With HSE06+D3(BJ), we obtain for BiSbSe$_2$Te [Cm] a V/N of 28.0 Å³ per atom.